Computed values

compound & space group & system & method & remark & result \\
\hline
amorphous InGaZnO$_4$ cooled from the melt at 270 K/ps & - & O atom (neighbours Ga at 1.80 Å (which has 4 O), Ga at 1.85 Å (4 O), In at 2.24 Å (6 O)), melt-quench model no. 2, without defects, 1 eV smearing, energy calibration from the experimental ZnO peak position & LAK with a full core hole on r²SCAN geometries & not checked against measurements; a learned potential made the glass & O K-edge XAS peak cross-section (1st of 2 peaks) 1.23 Mb; O K-edge absorption cross section at the 2nd of 2 peaks 0.60 Mb \\
germanium (Ge) & - & substitutional Si atom, at the measured lattice, charge 0, Td symmetry, atom: the defect's Si, with 4 Ge as neighbours & r2SCAN & - & on-site force constant along the stiffest axis (all other atoms fixed) 12.5 eV/Å²; middle eigenvalue of the on-site force-constant matrix with all other atoms held fixed 12.5 eV/Å²; on-site force constant along the softest direction (all other atoms fixed) 12.5 eV/Å² \\
an O vacancy near the interface of amorphous HfO2 on amorphous SiO2 (model 2) & - & 1.0 Å into the amorphous HfO2 from interface 1, total charge +1, reaction: H in the O vacancy → the vacancy + H on a nearby anion & r²SCAN + transition-state theory with a kT/h prefactor & one path at one site in one model; not checked against measurements & log₁₀ of the forward reaction rate (s⁻¹) including zero-point energy at 125 °C -18.2; log₁₀ of the forward reaction rate (s⁻¹) including zero-point energy at 400 °C -5.3 \\
single Mo atom on suspended single-layer 1H-TaS$_2$ with one V_S in the top face & - & - & r²SCAN+rVV10 on rev-vdW-DF2 geometries & not checked against measurements; a trap on the path costs more to leave; from below, a trap on the path costs more to leave; noisy, as this method makes the sheet falsely magnetic & through-layer migration barrier for an atom landing on the upper face, relative to its landing site 2.09 eV; out-of-plane diffusion barrier across the sheet from the bottom side, from the landing site 2.06 eV \\
reaction Ni(EtCp)* + O* → Ni* + cyclo[C(CH2CH3)(O)CHCHCHCH]* on Ni(111) & - & - & harmonic transition-state theory on r²SCAN+rVV10//rev-vdW-DF2 & the same calculation in rev-vdW-DF2 missed its lab check on barriers; close to its periodic image, so may depend on the cell's size; DFT didn't follow the whole path & log10 of the forward rate constant in site⁻¹ s⁻¹ at 200 °C and unit coverages -7.1; log10 of the forward rate constant in site⁻¹ s⁻¹ at 300 °C and unit coverages -3.7; log10 of the forward rate constant in site⁻¹ s⁻¹ at 400 °C and unit coverages -1.4; common logarithm of the rate constant of the back reaction in s⁻¹ per site, at 300 °C and unit coverages 8.3 \\
gaseous P(OH)2 & - & name: dihydroxophosphorus & binary-encounter-Bethe (BEB) theory on Hartree-Fock orbitals with an ωB97M-V threshold & not checked against measurements & ⟨σ$_{ion}$ v⟩ for Maxwellian electrons at kT_e = 2 eV 3.8e-16 m³/s; ⟨σ$_{ion}$ v⟩ for Maxwellian electrons at kT_e = 3 eV 2e-15 m³/s; ⟨σ$_{ion}$ v⟩ for Maxwellian electrons at kT_e = 5 eV 1e-14 m³/s; ⟨σ$_{ion}$ v⟩ for Maxwellian electrons at kT_e = 10 eV 4.6e-14 m³/s \\
ScCoB4 & Pbam & r2SCAN structure, axes c < a < b & LAK & - & resistivity–mean free path product for transport along a, constant-λ approximation 17.7 ×10⁻¹⁶ Ω m²; product of bulk resistivity and electron mean free path for current along b, with constant mean free path 18.3 ×10⁻¹⁶ Ω m²; c-axis ρ₀λ figure of merit in the constant-mean-free-path approximation 21.6 ×10⁻¹⁶ Ω m²; product of bulk resistivity and electron mean free path ρ$_{0λ}$ (constant λ, conductivity averaged over directions) 19.1 ×10⁻¹⁶ Ω m² \\
P42/nmc-phase ZrO$_2$ with 3.12% Al and 3.12% Gd cation substitution, compensated by vacancies on 1.56% of the O sites & - & relaxed lattice parameters and positions (zero stress), one Zr$_{30}$AlGdO$_{63}$ SQS, no configurational averaging & HSE06 on r²SCAN+rVV10 geometries & the same calculation in r2SCAN+rVV10 missed its lab check & E − E_Pca2_1 -1.9 meV per formula unit \\
α-cristobalite SiO$_2$(101) surface with 4.9 single silanol groups per nm² & - & Al atom (in C2H8AlHfO3; bonded to 2 O and 2 C) of the adsorbed product of the step Hf-O-H* + AlMe3 → Hf-O-AlMe2* + CH4 (earlier: HfCl4 binds at O-H and loses Cl as HCl, then H2O replaces the grafted group's Cl with OH, releasing HCl (three times)), surface coverage 0.61 nm⁻² & r²SCAN ΔSCF on r²SCAN+rVV10 geometries & its lab check passed, but had no case like this; its calibration, in a metal, may not carry over; the product may have lower forms & aluminum 2p3/2 ionisation energy referred to the adsorbate-free surface's vacuum level after calibration against a single measured line 78.83 eV \\
post-reaction complex for the gas-phase ligand metathesis ZrCl$_4$ + Zn(C$_2$H$_5$)$_2$ → Zr(C$_2$H$_5$)Cl$_3$ + Zn(C$_2$H$_5$)Cl & - & 2S+1 = 1 & ωB97X-D3(BJ) & - & relative entropy at 298 K and 1 bar (vs. separated reactants) -164.1 J/(mol K); length of the additional Zr-C bond between the two reactants 2.66 Å; Mayer bond index of the additional Zr–C bond joining the two reactants 0.20; length of the additional Zr-H bond between the two reactants 2.31 Å; Mayer bond index of the additional Zr–H bond joining the two reactants 0.15; length of the additional Cl-Zn bond between the two reactants 2.34 Å \\
α-AlF3(01-12) with one added AlF3 unit & - & reaction Al* + 3 F* + 3 SiCl4(g) → AlCl3(g) + 3 SiFCl3(g) at the added Al atom (originally bonded to 5 F), 1.92 nm² cell & ωB97M-V//r²SCAN+rVV10 & r2SCAN+rVV10 missed its lab check on which materials etch & ΔE$_{rxn}$ per atom removed (overall reaction) 2.41 eV \\
P42/nmc-phase Hf$_{0.5}$Zr$_{0.5}$O$_2$ with 6.25% Al and 6.25% Y cation substitution, compensated by vacancies on 3.12% of the O sites & - & relaxed lattice parameters and positions (zero stress), one Hf$_{14}$Zr$_{14}$Al$_2$Y$_2$O$_{62}$ SQS, no configurational averaging & r²SCAN+rVV10 & not checked against measurements; the tetragonal cell is distorted, and is tetragonal only on average & mean electronic dielectric constant 4.70 \\